DFT results

formula; space group; system; theory; remark; result
zinc-blende Si₀.₅Ge₀.₅; F4̄3m; yttrium dopant on a silicon site (Y_Si), an ordered alloy, charge 0, spin 1/2, about Cs symmetry, nucleus: Si with 4 Ge at 2.39 to 2.40 Å, 5.5 Å from the atom with the most spin, mean of 3 alike; HSE06; "sensitive to the k-mesh; rough, as it's sensitive to the k-mesh; the isotropic part lacks core polarization"; "principal ²⁹Si hyperfine value (smallest in size) -21.0 MHz; principal ²⁹Si hyperfine value (middle in size) -21.4 MHz; principal ²⁹Si hyperfine value (largest in size) -33.1 MHz"
amorphous indium-zinc oxide (1:5 In:Zn); -; "O atom (bonded to 1 In and 3 Zn; 2.98 Å from the defect) at interstitial H (charge +1; as a hydroxyl; nearest metals Zn at 2.4 Å, Zn at 2.4 Å, Zn at 2.5 Å, Zn at 2.6 Å and Zn at 2.7 Å)"; r2SCAN; "such values missed their lab check; a learned potential made the glass; includes a lasting rearrangement of the glass"; "quadrupole coupling C_Q of ¹⁷O 2.47 MHz; field-gradient asymmetry η 0.86"
β-Si3N4(0001) with 6.0 NH2 and 6.0 NH per nm²; -; "reaction N-Zr(NH2)2(NMe2)* + NH3 → N-Zr(NH2)3* + HNMe2 (co-reactant's ligand exchange; following N-H* + Zr(NMe2)4 → N-Zr(NMe2)3* + HNMe2 and then N-Zr(NMe2)3* + NH3 → N-Zr(NH2)(NMe2)2* + HNMe2 and then N-Zr(NH2)(NMe2)2* + NH3 → N-Zr(NH2)2(NMe2)* + HNMe2; the grafted Zr is bonded to one N, one NH and one NH2 of the surface), 1.50 nm² cell"; r2SCAN+rVV10; -; "zero-point correction to the activation barrier (from the adsorbed state) -0.14 eV; zero-point correction to the transition-state energy (relative to the separated reactants) -0.03 eV; zero-point correction to the reaction energy (from the separated reactants to the separated products) 0.08 eV"
amorphous In-Zn oxide (In:Zn = 1:2); -; "Zn atom (bonded to 4 O; 2.88 Å from the defect) at an O vacancy holding two H (charge +2; as one H on metal and a hydroxyl; the missing O was bonded to 1 In and 3 Zn; nearest metals Zn at 1.9 Å, Zn at 2.0 Å, In at 2.2 Å, Zn at 2.2 Å and Zn at 2.8 Å)"; r2SCAN; "not checked against measurements; a learned potential made the glass; without the cell's charged background, about 0.2 eV higher per unit of positive charge; with the core hole its sign may differ"; "initial-state Zn 1s binding-energy shift (relative to its element's mean in the defect-free film) 0.21 eV; initial-state Zn 1s binding-energy shift (relative to the same atom without the defect) -0.07 eV"
tetragonal hafnium silicate; I4₁/amd; aluminum dopant on a silicon site complexed with a fluorine dopant on an oxygen site (Al_Si–F_O), charge -1, spin 1/2, about Cs symmetry, nucleus: O with 1 Si at 1.63 Å and 2 Hf at 2.11 to 2.25 Å, 4.35 Å from the atom with the most spin, mean of 2 alike; PBEsol on HSE06 geometries; "this charge is never the stable one; the sign means little, as η is near 1"; quadrupole coupling eQVzz/h of ¹⁷O -2.58 MHz
the reaction MoOBr4* → MoBr4* + O* on Mo/Si-terminated tetragonal MoSi2(110); -; -; harmonic transition-state theory on rev-vdW-DF2; this method missed its lab check on barriers; "log10 of the forward rate constant in s⁻¹ (200 °C) 5.2; log10 of the forward rate constant in s⁻¹ (300 °C) 6.5; log10 of the forward rate constant in s⁻¹ (400 °C) 7.4; log10 of the backward rate constant in s⁻¹ (300 °C, per site at unit coverages) 0.5; log10 of the reaction probability per collision from the gas (300 °C) 0.0"
zinc-blende gallium arsenide; -; fluorine dopant on an arsenic site (F_As), neutral charge state, relaxed off-site F, interstitial-vacancy-like configuration; PBEsol (partly with r2SCAN force constants) + T-matrix; not checked against measurements; lowest resonant phonon-scattering frequency (sharp or broad, from the scattering phase shifts) 1.6 THz
hexagonal vanadium nitride; P6̄m2; chromium at an interstitial site (Crᵢ); PBEsol on r2SCAN geometries; not checked against measurements; solution energy (against bulk Cr) 8.79 eV
a shorted capacitor of wurtzite AlN (0001) between Ru(0001) electrodes; -; 8 cation planes thick, hcp Ru strained to fit the film, abrupt single-domain model, with 2/3 N added for each outermost cation at its top interface, polarized toward the top interface; LDA on r2SCAN+rVV10 geometries; not checked against measurements; out-of-plane electric field in the film (negative if it opposes the polarization) -0.3 MV/cm
amorphous Ga-Zn oxide (Ga:Zn = 2:1); -; O atom (neighbours Ga at 1.88 Å (which has 4 O), Zn at 2.01 Å (4 O), Zn at 2.03 Å (4 O), Zn at 2.03 Å (4 O)), defect-free, quenched sample 4, 1 eV broadening, energy scale calibrated to ZnO's measured peak; r2SCAN with half a core hole; "not checked against measurements; a learned potential made the glass"; "peak cross-section of the O K-edge absorption (1st of 3 peaks) 1.59 Mb; peak cross-section of the O K-edge absorption (2nd of 3 peaks) 0.98 Mb; peak cross-section of the O K-edge absorption (3rd of 3 peaks) 0.43 Mb"
Y at the coincidence interface of Cu(111) with β-Si3N4(0001); -; one solute atom per 0.50 nm², matched at 9:1 surface cells, rotated by 0°, Si3N4 strained by -0.3% and -0.3%; r2SCAN; "not checked against measurements; an idealized interface, with no sites tried inside the Si3N4; may not be fully relaxed; the conductor would break within itself first; the fracture surfaces are metastable; includes a transfer of charge that parted faces wouldn't have"; free-surface segregation energy from a substitutional site in bulk Cu (negative if bound) (solute on the Si3N4 fracture surface) -3.94 eV
amorphous indium-gallium oxide (1:1 In:Ga); -; O atom (bonded to 3 In and 1 Ga at 1.89 to 2.49 Å), quenched, defect-free, sample ID 7; HSE06 on r2SCAN geometries; "such values missed their lab check; a learned potential made the glass"; quadrupole coupling C_Q of ¹⁷O -2.27 MHz
bare Pt(111); -; "N atom (in C6H18HfN3; bonded to 2 C and Hf; one of 2 alike) of the adsorbed product of the step Hf(NMe2)4 → Hf(NMe2)3* + NMe2*, coverage 0.94 per nm²"; RPBE ΔSCF on r2SCAN+rVV10 geometries; "not checked against measurements; the program warned about the relaxation's electronic state; the product may have lower forms"; core-level N 1s binding-energy shift (relative to N bonded to 2 C and Hf in gaseous Hf(NMe2)4, after adding the adsorbate-free surface's work function) 0.19 eV
unsupported 8-cation-layer Hf₀.₅Zr₀.₅O₂ (110) slab cleaved from the monoclinic P21/c phase; -; alternating Hf/Zr layers, 1 × (3 O → 2 N) substitution per face per 38 Å² cell; HSE06 on r2SCAN+rVV10 geometries; "not checked against measurements; the k-mesh can miss a band edge"; "ionisation energy (face with the higher vacuum level) 5.64 eV; ionisation energy (face with the lower vacuum level) 5.31 eV; electron affinity (face with the higher vacuum level) 1.76 eV; electron affinity (face with the lower vacuum level) 1.42 eV; calculated band gap (counting any surface states) 3.88 eV"
Si₂Cl₆ adsorbed on Si-terminated CoSi₂(111) precovered with 0.7 iPr-dad per nm²; -; 1.49 nm² cell, iPr-dad: 1,4-diisopropyl-1,4-diazabutadiene; rev-vdW-DF2; this method missed its lab check on clean surfaces; adsorption energy (negative if bound) -0.70 eV
amorphous In-Ga oxide (In:Ga = 2:1); -; "O atom (neighbours Ga at 1.88 Å (which has 5 O), Ga at 1.98 Å (6 O), In at 2.18 Å (5 O), In at 2.50 Å (4 O); 2.75 Å from the defect) at an O vacancy (charge 0; the missing O was bonded to 4 In; nearest metals In at 1.6 Å, In at 2.2 Å, In at 2.2 Å, In at 2.6 Å and In at 3.6 Å), 1 eV broadening, energy scale calibrated to ZnO's measured peak"; r2SCAN with a full core hole; "such values missed their lab check; a learned potential made the glass"; "onset of the O K-edge absorption (where the cross-section reaches 0.25 Mb) 531.68 eV; centroid of the O K-edge absorption (over 528 to 548 eV) 538.80 eV; peak energy of the O K-edge absorption (1st of 2 peaks) 535.0 eV; peak energy of the O K-edge absorption (2nd of 2 peaks) 541.6 eV"